## Re (P63/mmc), free-standing 1.25 nm diameter [2-1-10] nanowire, 23 atoms per repeat
PBEsol on rescaled r2SCAN geometries results
remark: this method missed its lab check on elements' work functions
work function: 4.81 eV

## bare ZrN(100) following hydrogen adsorption, 9.5 × 10¹⁴ cm⁻² H added, 0.84 nm² cell
rev-vdW-DF2//r2SCAN+rVV10 results
work function: 4.86 eV
change in work function from the unmodified surface: 2.14 eV